Relaxed structures from a DFT study of these cases:
- an O vacancy with added 2 H near the interface of amorphous HfO2 on amorphous SiO2
- an O vacancy near the interface of amorphous HfO2 on amorphous SiO2

They can include metastable forms and reference structures, such as a clean host or a free molecule. Learned potentials proposed many of the starting structures, and made any amorphous part.

A periodic cell (H2Hf40O149Si35, charge +4), relaxed in r2SCAN:
226
Lattice="11 0 0 0 11 0 0 0 24.3671" pbc="T T T"
O 7.006 3.662 0.126
Si 7.983 2.361 0.208
Hf 8.027 7.352 0.163
Hf 3.357 10.772 0.19
O 1.21 3.279 0.588
Hf 4.381 7.576 0.843
O 0.977 8.622 0.862
O 7.023 1.255 1.004
O 9.3 2.769 1.128
Hf 10.564 4.58 1.118
O 6.267 8.054 1.297
O 1.7 0.307 1.354
O 8.725 5.784 1.471
O 8.998 8.674 1.496
Hf 7.225 10.057 1.505
Hf 10.857 10.506 1.529
O 4.04 0.93 1.839
O 3.527 9.302 1.803
Hf 2.349 2.172 2.013
O 8.979 0.111 2.076
O 0.668 5.805 2.292
O 3.411 6.709 2.413
O 4.159 3.394 2.542
Hf 5.674 1.954 2.689
O 7.342 3.072 3.009
Hf 1.506 7.66 2.967
O 5.782 10.809 2.959
O 0.061 1.216 3.057
Hf 9.172 1.884 3.146
O 0.163 9.232 3.13
Hf 7.91 5.01 3.179
O 9.787 4.122 3.257
O 7.498 9.237 3.443
Hf 3.69 10.448 3.421
O 1.445 3.37 3.454
Hf 9.286 8.43 3.483
Hf 4.031 5.16 3.597
O 5.984 5.608 3.583
O 2.552 1.018 3.86
Hf 0.39 4.914 4.308
O 8.321 6.757 4.345
O 10.88 7.074 4.314
O 2.762 8.682 4.312
O 8.123 0.641 4.449
O 2.18 5.868 4.598
O 5.453 1.663 4.684
Hf 1.077 1.807 4.933
Hf 6.535 10.254 4.902
O 9.94 2.333 5.207
O 4.004 3.932 5.335
O 4.515 10.287 5.274
O 7.587 4.518 5.445
O 4.433 6.369 5.469
O 6.031 8.295 5.494
O 9.357 9.178 5.519
Hf 6.514 6.33 5.604
O 1.357 3.677 5.984
O 10.225 5.231 6.029
Hf 3.982 8.417 5.981
O 0.225 0.231 6.073
Hf 9.132 0.391 6.144
Hf 9.823 7.23 6.117
Hf 4.485 2.24 6.306
O 2.534 1.577 6.522
Hf 2.835 5.217 6.463
Hf 8.982 3.649 6.571
O 7.157 10.768 6.766
O 8.027 6.864 6.996
O 0.409 7.919 7.14
O 8.261 1.898 7.153
O 2.494 9.647 7.176
O 3.194 7.031 7.452
O 5.891 2.994 7.637
Hf 0.527 9.902 7.572
O 3.431 3.723 7.916
O 4.911 8.993 7.917
O 4.704 0.779 8.003
Hf 1.658 2.699 7.978
O 10.732 3.054 7.969
O 1.29 5.334 8.011
O 5.771 5.884 7.997
O 9.717 10.676 8.181
Hf 6.737 1.114 8.305
O 8.677 4.351 8.528
Hf 3.587 10.281 8.7
Hf 1.656 7.263 8.778
O 1.66 0.577 8.864
Hf 7.741 6.176 8.853
Hf 5.047 4.111 9.227
Hf 10.703 4.681 9.223
O 9.759 6.546 9.244
Hf 4.838 7.435 9.198
O 0.464 8.863 9.484
O 3.057 8.485 9.647
O 7.077 10.499 9.593
H 1.227 0.543 9.74
O 8.342 1.74 9.66
O 6.881 7.704 9.758
O 3.728 5.843 9.877
Hf 9.117 10.956 10.041
O 5.831 2.294 10.144
O 1.351 3.449 10.103
O 6.706 4.872 10.213
O 1.009 6.186 10.48
Hf 7.901 3.328 10.715
O 9.868 3.796 10.925
Hf 10.447 7.671 10.926
O 9.015 9.107 10.859
O 3.914 3.655 11.02
O 4.023 10.751 10.976
O 10.824 0.696 11.055
O 5.036 8.361 11.104
Hf 6.988 9.228 11.17
Hf 2.585 5.127 11.454
Hf 4.378 1.764 11.55
H 0.086 0.114 11.789
Hf 0.344 2.695 11.776
O 7.747 0.043 12.01
O 9.107 6.552 11.986
Si 4.2 9.432 11.99
O 2.379 1.754 12.24
O 7.858 2.614 12.506
O 0.466 7.974 12.555
O 1.038 4.279 12.883
O 3.006 8.937 12.903
Si 7.232 1.215 13.034
O 5.602 1.477 12.964
O 3.422 5.991 12.98
O 7.366 8.161 13.011
O 5.492 9.765 13.009
Si 8.521 7.027 13.401
O 0.268 1.873 13.577
Si 1.796 1.395 13.775
O 1.75 10.828 13.993
Si 0.187 7.603 14.107
Si 6.199 8.698 14.088
O 9.633 4.181 14.195
O 7.747 5.917 14.259
Si 4.297 6.105 14.348
O 5.279 7.421 14.272
O 9.589 7.824 14.326
Si 0.226 4.534 14.38
Si 2.378 9.407 14.353
O 7.663 0.875 14.533
O 5.074 4.689 14.524
O 0.516 6.098 14.524
O 2.77 2.132 14.793
O 1.185 8.528 14.954
Si 8.425 4.74 15.17
O 7.013 9.437 15.247
O 3.555 9.474 15.446
O 0.688 3.811 15.723
O 7.207 3.795 15.685
O 3.479 6.363 15.722
Si 7.723 10.855 15.775
Si 5.591 3.946 15.9
O 4.91 2.492 16.14
Si 3.372 2.028 16.316
O 9.211 5.348 16.432
O 9.237 10.831 16.352
O 0.297 1.434 16.844
O 3.082 0.552 16.865
O 6.818 0.338 17.002
Si 3.416 9.991 17.003
Si 0.871 2.953 17.095
O 5.07 4.851 17.148
Si 4.212 6.24 17.186
O 2.483 2.972 17.281
O 5.323 7.396 17.408
Si 10.039 0.646 17.527
O 4.791 9.905 17.751
O 2.418 9.055 17.851
Si 8.954 5.716 17.99
O 7.638 6.588 18.096
Si 6.209 10.434 18.188
O 9.161 1.807 18.278
O 3.104 6.489 18.333
O 0.138 3.507 18.43
O 10.215 6.552 18.527
Si 6.48 7.569 18.54
O 7.062 9.087 18.485
O 10.469 10.615 18.699
O 8.695 4.359 18.819
Si 2.621 7.908 19.004
Si 9.686 3.123 19.089
O 6.035 0.331 19.492
O 1.23 7.686 19.734
Si 10.703 7.252 19.891
O 5.953 7.167 20.024
O 3.678 8.397 20.15
Si 9.916 10.195 20.171
O 9.855 8.586 20.257
O 8.451 10.801 20.452
Si 7.054 0.557 20.7
O 9.699 2.904 20.713
O 7.225 2.144 20.853
Si 4.754 7.569 21.044
O 10.552 6.179 21.109
O 10.898 10.818 21.308
Si 8.386 2.895 21.674
O 3.975 6.284 21.663
O 6.366 10.98 22.037
O 7.841 4.359 22.102
O 5.435 8.487 22.238
O 0.962 1.829 22.678
O 2.575 4.113 22.746
O 5.198 4.215 22.678
Si 10.648 6.557 22.673
Si 0.387 0.296 22.75
Si 3.87 5.143 22.826
O 0.981 7.521 22.786
Si 6.169 9.725 22.99
O 8.568 2.057 23.086
O 1.681 10.25 23.147
Si 6.667 4.623 23.201
O 9.384 7.399 23.16
Si 1.959 2.818 23.502
O 10.752 5.287 23.693
O 6.7 6.147 23.69
Si 1.608 8.634 23.72
O 3.225 8.602 23.84
O 7.519 9.331 23.817
O 10.427 10.997 23.996
O 3.101 1.844 24.144
O 3.89 5.91 24.249
O 5.298 10.271 24.279

A periodic cell (H2Hf40O149Si35, charge +4), relaxed in r2SCAN:
226
Lattice="11 0 0 0 11 0 0 0 24.3671" pbc="T T T"
O 7.014 3.671 0.113
Hf 8.018 7.363 0.141
Si 7.991 2.371 0.2
Hf 3.335 10.79 0.194
O 1.209 3.306 0.562
Hf 4.358 7.603 0.83
O 0.957 8.668 0.859
O 7.02 1.271 0.993
O 9.302 2.775 1.129
Hf 10.578 4.593 1.133
O 1.678 0.363 1.343
O 6.248 8.056 1.264
O 8.711 5.805 1.469
O 8.981 8.682 1.48
Hf 7.21 10.063 1.49
Hf 10.849 10.531 1.537
O 4.041 0.95 1.823
O 3.503 9.336 1.816
Hf 2.371 2.221 1.984
O 8.953 0.112 2.078
O 0.655 5.849 2.293
O 3.403 6.741 2.407
O 4.156 3.434 2.518
Hf 5.67 1.978 2.641
O 7.329 3.099 2.999
Hf 1.502 7.685 3
O 5.773 10.817 2.957
O 0.012 1.18 3.105
Hf 9.146 1.891 3.144
O 0.142 9.24 3.13
Hf 7.907 5.033 3.166
O 9.771 4.148 3.265
O 1.389 3.387 3.379
O 7.457 9.207 3.407
Hf 3.687 10.482 3.436
Hf 9.264 8.427 3.462
Hf 4.025 5.204 3.587
O 5.98 5.624 3.598
O 2.541 1.059 3.829
Hf 0.382 4.944 4.319
O 10.867 7.103 4.336
O 2.766 8.714 4.338
O 8.302 6.758 4.354
O 8.093 0.652 4.45
O 5.436 1.689 4.622
O 2.175 5.905 4.585
Hf 1.058 1.852 4.908
Hf 6.538 10.231 4.881
O 9.905 2.342 5.199
O 3.999 3.947 5.311
O 4.518 10.311 5.3
O 7.563 4.507 5.492
O 4.416 6.382 5.471
O 6.024 8.3 5.537
O 9.255 9.214 5.471
Hf 6.495 6.321 5.618
O 1.331 3.727 5.88
O 10.191 5.267 6.038
Hf 3.975 8.433 6.02
O 0.21 0.288 6.137
Hf 9.124 0.389 6.131
Hf 9.788 7.28 6.122
Hf 4.479 2.266 6.222
O 2.551 1.601 6.441
Hf 2.804 5.19 6.464
Hf 9.002 3.659 6.562
O 7.115 10.805 6.756
O 8.006 6.875 7.015
O 8.322 1.896 7.207
O 0.296 8.051 7.16
O 2.434 9.498 7.272
O 3.24 6.995 7.491
O 5.859 2.907 7.624
Hf 0.502 10.044 7.704
O 3.381 3.677 7.926
O 1.249 5.457 7.898
O 4.599 0.739 8.048
O 10.834 3.034 7.955
O 5.78 5.845 8.002
O 4.859 9.017 7.988
Hf 1.692 2.47 8.08
O 9.628 10.697 8.232
Hf 6.79 1.098 8.284
O 8.755 4.334 8.557
Hf 1.6 7.337 8.668
O 1.696 0.511 8.85
H 4.608 1.391 8.822
Hf 7.746 6.135 8.842
Hf 3.434 10.173 8.86
Hf 10.815 4.705 9.166
O 9.777 6.547 9.225
Hf 4.831 7.396 9.198
Hf 4.97 4.077 9.283
O 0.46 8.909 9.538
O 7.039 10.493 9.605
O 3.026 8.39 9.724
O 8.17 1.778 9.756
O 6.873 7.635 9.783
O 3.807 5.77 9.915
O 5.334 2.09 9.967
O 1.455 3.452 10.078
Hf 9.106 10.992 10.14
H 0.638 0.601 10.179
O 6.706 4.732 10.186
O 1.044 6.193 10.382
O 10.868 0.874 10.754
Hf 8.116 3.442 10.753
O 9.018 9.094 10.83
O 10.026 3.873 10.93
Hf 10.459 7.651 10.905
O 3.978 10.735 11.025
O 5.027 8.361 11.111
Hf 6.985 9.2 11.138
O 3.937 3.711 11.248
Hf 2.586 5.194 11.513
Hf 4.289 1.78 11.674
Hf 0.43 2.65 11.76
O 9.053 6.513 11.911
O 7.831 0.03 12.004
Si 4.205 9.429 12.024
O 2.307 1.654 12.281
O 7.965 2.602 12.48
O 0.538 7.738 12.532
O 5.694 1.486 12.919
O 1.085 4.274 12.894
O 2.994 8.978 12.933
Si 7.309 1.216 13.013
O 3.414 6.085 13.023
O 7.378 8.153 12.994
O 5.516 9.769 13.014
Si 8.515 6.99 13.347
O 0.213 1.902 13.583
Si 1.701 1.332 13.827
Si 0.216 7.49 14.097
Si 6.237 8.706 14.086
O 1.61 10.783 14.101
O 9.632 4.176 14.188
O 7.736 5.89 14.215
O 5.305 7.447 14.309
O 9.616 7.755 14.252
Si 0.235 4.469 14.386
Si 4.306 6.146 14.38
Si 2.333 9.39 14.38
O 7.719 0.879 14.518
O 5.066 4.716 14.527
O 0.531 6.019 14.62
O 2.753 2.056 14.787
O 1.181 8.443 14.943
Si 8.424 4.742 15.156
O 7.064 9.441 15.233
O 3.519 9.485 15.456
O 0.659 3.717 15.725
O 7.205 3.796 15.67
O 3.502 6.389 15.762
Si 7.767 10.858 15.762
Si 5.591 3.95 15.888
O 4.914 2.49 16.087
Si 3.386 2.014 16.306
O 9.274 10.814 16.347
O 9.186 5.378 16.418
O 3.134 0.558 16.918
O 0.351 1.375 16.885
O 6.853 0.339 16.985
Si 3.433 9.988 17.015
Si 0.894 2.908 17.112
O 5.072 4.827 17.157
Si 4.243 6.235 17.217
O 2.508 2.975 17.263
O 5.382 7.36 17.431
Si 10.069 0.606 17.541
O 4.84 9.857 17.695
O 2.437 9.067 17.88
Si 8.983 5.701 17.994
O 7.688 6.583 18.189
Si 6.236 10.423 18.16
O 9.19 1.773 18.28
O 0.171 3.467 18.447
O 3.143 6.5 18.367
O 10.264 6.511 18.528
O 7.101 9.088 18.478
Si 6.519 7.572 18.571
O 10.466 10.567 18.713
O 8.725 4.323 18.787
Si 2.637 7.917 19.026
Si 9.709 3.093 19.087
O 6.033 0.318 19.463
O 1.244 7.684 19.75
Si 10.722 7.228 19.894
O 5.971 7.204 20.056
O 3.686 8.421 20.172
Si 9.902 10.162 20.183
O 9.855 8.552 20.265
O 8.432 10.763 20.456
Si 7.041 0.538 20.684
O 9.703 2.886 20.711
O 7.229 2.122 20.836
O 10.572 6.162 21.118
Si 4.757 7.583 21.061
O 10.869 10.81 21.319
Si 8.383 2.881 21.661
O 3.976 6.289 21.655
O 6.328 10.977 22.015
O 7.83 4.345 22.075
O 5.416 8.483 22.277
O 0.949 1.843 22.662
O 2.568 4.13 22.728
O 5.191 4.216 22.678
Si 10.644 6.566 22.676
Si 0.366 0.314 22.75
Si 3.868 5.152 22.82
O 0.972 7.536 22.793
Si 6.15 9.74 22.994
O 8.567 2.055 23.079
O 9.374 7.414 23.138
O 1.664 10.274 23.141
Si 6.668 4.622 23.181
Si 1.95 2.834 23.479
O 10.74 5.308 23.711
O 6.712 6.148 23.656
Si 1.584 8.663 23.72
O 3.202 8.632 23.842
O 7.509 9.353 23.808
O 10.413 0.025 24.004
O 3.097 1.866 24.126
O 3.889 5.929 24.241
O 5.284 10.291 24.285

A periodic cell (H2Hf40O149Si35, charge +4), relaxed in r2SCAN:
226
Lattice="11 0 0 0 11 0 0 0 24.3671" pbc="T T T"
O 7.027 3.633 0.1
Hf 7.999 7.344 0.09
Si 7.995 2.327 0.16
Hf 3.311 10.8 0.152
O 1.196 3.301 0.509
Hf 4.347 7.628 0.723
O 0.913 8.712 0.793
O 7.033 1.246 0.984
O 9.318 2.731 1.069
Hf 10.577 4.584 1.082
O 6.235 8.06 1.186
O 1.667 0.392 1.3
O 8.696 5.795 1.423
O 8.972 8.642 1.433
Hf 7.219 10.05 1.457
Hf 10.861 10.52 1.502
O 4.051 0.954 1.775
O 3.498 9.348 1.776
Hf 2.394 2.241 1.926
O 8.959 0.073 2.054
O 0.641 5.853 2.231
O 3.421 6.768 2.336
O 4.169 3.451 2.457
Hf 5.677 1.973 2.602
O 5.78 10.806 2.929
O 7.333 3.094 2.968
Hf 1.53 7.666 2.996
O 10.994 1.11 3.127
Hf 9.152 1.869 3.101
Hf 7.908 5.029 3.12
O 0.156 9.21 3.087
O 9.766 4.132 3.205
O 1.346 3.356 3.28
Hf 9.28 8.398 3.412
O 7.45 9.157 3.352
Hf 3.701 10.478 3.408
Hf 4.051 5.235 3.503
O 5.997 5.641 3.565
O 2.555 1.065 3.779
Hf 0.377 4.931 4.249
O 8.313 6.734 4.331
O 10.883 7.095 4.309
O 2.788 8.713 4.325
O 8.097 0.64 4.413
O 2.182 5.919 4.471
O 5.432 1.694 4.581
Hf 6.571 10.188 4.825
Hf 1.07 1.841 4.868
O 9.917 2.328 5.149
O 4.034 3.969 5.223
O 4.55 10.294 5.279
O 4.408 6.399 5.423
O 9.242 9.205 5.4
O 7.534 4.482 5.49
O 6.046 8.284 5.527
Hf 6.506 6.307 5.607
O 1.357 3.741 5.742
O 10.173 5.252 5.959
Hf 4.007 8.425 6.016
Hf 9.164 0.372 6.074
Hf 9.789 7.278 6.09
O 0.243 0.293 6.154
Hf 4.49 2.323 6.165
O 2.624 1.591 6.404
Hf 2.794 5.201 6.371
Hf 9.011 3.644 6.511
O 7.182 10.718 6.705
O 8.022 6.867 7.007
O 8.331 1.872 7.137
O 0.224 8.144 7.144
O 2.412 9.397 7.316
O 3.31 6.931 7.52
O 5.859 2.814 7.653
O 1.206 5.54 7.709
O 3.381 3.733 7.797
Hf 0.479 10.115 7.792
O 10.923 3.016 7.86
O 5.809 5.868 7.944
O 4.861 8.996 7.982
Hf 1.753 2.393 8.1
Hf 6.835 0.971 8.2
O 9.643 10.782 8.292
O 4.677 0.729 8.37
O 8.831 4.358 8.491
Hf 1.586 7.377 8.545
O 1.759 0.463 8.815
Hf 7.792 6.154 8.858
Hf 3.439 10.125 8.854
H 4.586 1.442 9.096
Hf 5.003 4.173 9.084
Hf 10.889 4.71 9.05
O 9.827 6.596 9.139
Hf 4.789 7.363 9.237
O 0.464 8.885 9.579
O 7.033 10.466 9.575
O 8.039 1.786 9.717
O 3.01 8.333 9.737
O 6.809 7.61 9.789
O 1.516 3.343 9.962
O 6.759 4.672 10.079
O 3.941 5.68 10.078
O 4.684 2.498 10.178
O 1.078 6.178 10.199
Hf 9.145 0.098 10.253
Hf 8.214 3.464 10.69
O 10.123 3.966 10.839
Hf 10.475 7.584 10.843
O 9.078 9.113 10.862
O 10.527 1.125 11.117
O 4.992 8.568 11.116
Hf 7.031 9.203 11.078
O 3.744 10.793 11.17
H 2.864 0.127 11.482
Hf 0.532 2.724 11.645
O 8.847 6.431 11.593
Hf 2.442 5.624 11.872
O 7.729 0.046 11.992
Hf 4.141 2.271 12.057
O 3.588 4.056 12.242
Si 4.18 9.477 12.185
O 2.227 1.5 12.364
O 7.935 2.662 12.41
O 0.78 7.164 12.417
O 1.001 4.412 12.837
O 7.276 8.086 12.914
O 2.809 9.196 12.927
Si 7.294 1.288 12.993
O 5.69 1.557 12.966
Si 8.416 6.879 13.083
O 5.425 9.784 13.209
O 3.412 6.53 13.315
O 0.351 2.351 13.795
O 9.67 7.641 13.762
Si 1.618 1.365 13.956
O 7.733 5.79 14.017
Si 0.229 7.198 13.973
Si 6.332 8.743 14.139
O 1.214 10.841 14.169
O 9.559 4.042 14.378
Si 0.198 4.188 14.431
Si 2.053 9.473 14.37
O 7.831 0.982 14.472
Si 4.331 6.338 14.634
O 5.014 4.863 14.692
O 0.397 5.82 14.718
O 5.449 7.54 14.651
O 2.86 1.848 14.844
O 1.006 8.349 14.76
O 7.354 9.489 15.101
Si 8.379 4.818 15.174
O 3.206 9.596 15.45
Si 7.984 10.914 15.665
O 7.179 3.911 15.769
O 0.665 3.723 15.916
Si 5.575 4.014 15.985
O 3.548 6.53 16.034
O 4.995 2.503 16.059
O 9.509 10.857 16.196
Si 3.513 1.963 16.372
O 8.975 5.74 16.356
O 0.571 1.299 16.944
O 7.12 0.3 16.958
Si 3.557 9.973 16.987
O 3.387 0.562 17.126
O 5.117 9.715 17.139
Si 1.029 2.859 17.221
O 2.644 2.966 17.279
O 5.011 4.755 17.318
Si 10.219 0.562 17.49
Si 4.282 6.205 17.459
O 5.503 7.219 17.712
Si 9.065 5.759 17.974
O 2.705 9.096 18.02
Si 6.348 10.314 17.968
O 9.319 1.727 18.189
O 8.928 4.261 18.529
O 10.404 6.524 18.452
O 7.201 9.024 18.451
O 0.352 3.311 18.62
O 3.199 6.498 18.617
O 7.838 6.514 18.64
O 10.493 10.483 18.66
Si 6.65 7.537 18.793
Si 9.798 3.027 19.044
Si 2.72 7.959 19.184
O 5.953 0.173 19.269
O 1.255 7.821 19.781
Si 10.761 7.249 19.852
Si 9.862 10.132 20.12
O 9.819 8.522 20.224
O 6.085 7.357 20.299
O 8.382 10.737 20.314
O 3.724 8.457 20.37
Si 6.934 0.406 20.528
O 9.571 2.827 20.646
O 7.088 1.986 20.781
O 10.604 6.157 21.055
Si 4.78 7.566 21.22
O 10.774 10.816 21.282
Si 8.247 2.772 21.582
O 4 6.212 21.639
O 6.213 10.734 21.806
O 7.704 4.24 21.991
O 0.894 1.849 22.604
Si 10.624 6.56 22.619
O 5.36 8.335 22.563
Si 0.307 0.321 22.703
O 2.518 4.118 22.675
O 5.132 4.136 22.743
Si 3.831 5.104 22.819
O 0.937 7.547 22.751
O 8.478 1.976 23.014
Si 6.13 9.706 23.006
O 9.33 7.385 23.058
O 1.617 10.297 23.068
Si 6.629 4.558 23.169
Si 1.909 2.819 23.423
O 6.712 6.082 23.632
O 10.72 5.306 23.659
Si 1.53 8.699 23.659
O 3.147 8.677 23.799
O 7.524 9.388 23.78
O 10.383 0.041 23.979
O 3.071 1.862 24.06
O 3.831 5.923 24.214
O 5.281 10.36 24.247

A periodic cell (H2Hf40O149Si35, charge +4), relaxed in r2SCAN:
226
Lattice="11 0 0 0 11 0 0 0 24.3671" pbc="T T T"
O 7.041 3.673 0.072
Hf 8.032 7.372 0.071
Si 7.985 2.349 0.165
Hf 3.342 10.783 0.192
O 1.211 3.286 0.525
Hf 4.363 7.596 0.792
O 0.944 8.682 0.815
O 7.018 1.273 0.988
O 9.307 2.754 1.08
Hf 10.593 4.572 1.087
O 6.257 8.048 1.185
O 1.677 0.35 1.322
O 8.712 5.804 1.399
O 9 8.665 1.428
Hf 7.219 10.066 1.457
Hf 10.854 10.498 1.512
O 4.043 0.935 1.825
O 3.533 9.328 1.805
O 8.955 0.092 2.033
Hf 2.371 2.204 1.966
O 0.633 5.844 2.251
O 3.41 6.729 2.373
O 4.151 3.408 2.505
Hf 5.664 1.952 2.686
O 7.323 3.078 2.981
Hf 1.518 7.644 3.016
O 5.783 10.808 2.954
O 10.998 1.127 3.108
Hf 9.148 1.863 3.105
Hf 7.898 5.016 3.061
O 0.141 9.191 3.1
O 9.749 4.133 3.212
O 1.345 3.36 3.31
O 7.456 9.149 3.333
Hf 9.27 8.364 3.409
Hf 3.684 10.461 3.44
Hf 4.019 5.181 3.548
O 5.975 5.592 3.541
O 2.53 1.041 3.819
Hf 0.349 4.926 4.279
O 8.286 6.691 4.298
O 10.859 7.076 4.334
O 2.77 8.692 4.331
O 8.096 0.618 4.408
O 2.159 5.912 4.507
O 5.415 1.68 4.674
Hf 6.572 10.154 4.828
Hf 1.052 1.847 4.9
O 9.901 2.323 5.162
O 3.997 3.924 5.284
O 4.551 10.254 5.278
O 4.412 6.351 5.43
O 9.214 9.163 5.391
O 7.496 4.447 5.517
Hf 6.505 6.274 5.546
O 6.039 8.246 5.479
O 1.313 3.755 5.768
O 10.134 5.243 5.989
Hf 4.008 8.384 6.006
O 0.218 0.267 6.14
Hf 9.141 0.356 6.087
Hf 9.773 7.273 6.115
Hf 4.463 2.27 6.287
O 2.555 1.613 6.437
Hf 2.771 5.174 6.395
Hf 8.972 3.62 6.525
O 7.195 10.655 6.702
O 7.977 6.832 6.996
O 8.257 1.852 7.116
O 0.224 8.136 7.149
O 2.421 9.42 7.273
O 3.291 6.924 7.508
O 1.19 5.543 7.745
O 5.845 2.883 7.777
Hf 0.495 10.116 7.788
O 10.896 3.004 7.895
O 3.351 3.717 7.863
O 4.888 8.941 7.938
O 5.744 5.829 8.023
O 4.673 0.734 8.095
Hf 6.739 0.923 8.169
Hf 1.727 2.39 8.169
O 9.625 10.757 8.257
O 8.79 4.327 8.523
Hf 1.597 7.397 8.556
Hf 3.517 10.214 8.737
O 1.756 0.455 8.826
Hf 7.742 6.126 8.843
Hf 4.971 4.201 9.128
Hf 10.865 4.715 9.06
O 9.768 6.583 9.15
Hf 4.762 7.382 9.248
O 0.442 8.886 9.567
O 6.935 10.458 9.581
O 7.951 1.755 9.699
O 3.021 8.396 9.694
O 6.813 7.603 9.781
H 4.65 1.683 9.894
O 1.47 3.398 10.001
O 3.86 5.711 10.109
Hf 9.097 0.097 10.192
O 6.719 4.663 10.151
O 1.043 6.213 10.214
O 4.562 2.498 10.416
Hf 8.191 3.432 10.651
Hf 10.444 7.595 10.819
O 9.05 9.121 10.818
O 10.082 4.003 10.867
O 10.515 1.137 10.962
O 4.997 8.475 11.14
Hf 7.019 9.185 11.073
O 3.814 10.749 11.057
H 2.979 0.201 11.346
Hf 0.44 2.711 11.652
O 8.867 6.492 11.671
Hf 2.393 5.666 11.859
O 7.743 0.03 11.991
Si 4.17 9.465 12.108
O 2.232 1.449 12.259
O 3.604 4.157 12.264
O 8.02 2.632 12.398
O 0.721 7.178 12.442
Hf 4.076 2.372 12.48
O 0.986 4.394 12.922
O 7.279 8.141 12.939
O 2.796 9.205 12.857
Si 7.356 1.278 12.993
O 5.759 1.584 13.006
Si 8.418 6.946 13.142
O 5.388 9.802 13.166
O 3.346 6.561 13.325
O 0.263 2.136 13.652
Si 1.607 1.319 13.838
O 9.644 7.711 13.871
Si 0.206 7.28 14.001
O 7.719 5.855 14.069
Si 6.281 8.775 14.125
O 9.571 4.117 14.348
O 1.4 10.833 14.306
Si 0.184 4.356 14.44
Si 2.163 9.42 14.358
O 7.879 0.973 14.482
O 2.943 1.978 14.575
Si 4.309 6.347 14.606
O 5.429 7.536 14.604
O 5.002 4.864 14.652
O 0.404 5.927 14.799
O 1.033 8.396 14.77
O 7.258 9.518 15.134
Si 8.38 4.852 15.179
O 3.365 9.394 15.399
O 7.184 3.922 15.748
Si 7.954 10.915 15.69
O 0.68 3.658 15.797
O 5.006 2.51 15.955
Si 5.582 4.031 15.951
O 3.547 6.507 16.019
Si 3.515 1.972 16.193
O 9.469 10.808 16.244
O 9.002 5.715 16.385
O 3.314 0.52 16.801
O 0.544 1.277 16.907
Si 3.559 9.934 16.921
O 7.086 0.333 16.973
Si 1.017 2.828 17.14
O 2.638 2.924 17.137
O 5.008 4.741 17.292
O 5.086 9.757 17.274
Si 4.311 6.213 17.432
Si 10.21 0.54 17.503
O 5.559 7.208 17.627
Si 9.081 5.754 18.003
O 2.655 9.124 17.966
Si 6.359 10.35 18.025
O 9.335 1.722 18.209
O 0.368 3.328 18.533
O 10.426 6.511 18.469
O 7.207 9.041 18.464
O 8.937 4.259 18.568
O 3.244 6.54 18.594
O 7.861 6.533 18.645
O 10.519 10.484 18.682
Si 6.657 7.543 18.764
Si 9.834 3.028 19.044
Si 2.725 7.995 19.148
O 6 0.21 19.329
O 1.275 7.824 19.765
Si 10.785 7.246 19.865
Si 9.9 10.127 20.148
O 6.039 7.322 20.24
O 9.842 8.517 20.237
O 3.73 8.507 20.323
O 8.421 10.736 20.357
Si 6.997 0.455 20.573
O 9.666 2.837 20.656
O 7.184 2.037 20.758
O 10.646 6.155 21.068
Si 4.768 7.604 21.19
O 10.835 10.799 21.296
Si 8.333 2.804 21.592
O 3.969 6.277 21.663
O 6.269 10.852 21.878
O 7.794 4.277 21.983
O 5.39 8.415 22.476
O 0.952 1.832 22.618
Si 10.674 6.556 22.634
Si 0.363 0.303 22.721
O 2.572 4.109 22.704
O 5.191 4.192 22.655
Si 3.871 5.124 22.816
O 1 7.524 22.765
O 8.51 2.001 23.026
Si 6.153 9.746 23.007
Si 6.681 4.598 23.127
O 9.396 7.406 23.07
O 1.666 10.273 23.095
Si 1.954 2.81 23.451
O 6.761 6.126 23.576
O 10.753 5.295 23.665
Si 1.58 8.672 23.688
O 3.197 8.645 23.836
O 7.542 9.396 23.778
O 10.421 0.026 23.982
O 3.1 1.847 24.103
O 3.906 5.899 24.235
O 5.313 10.362 24.276
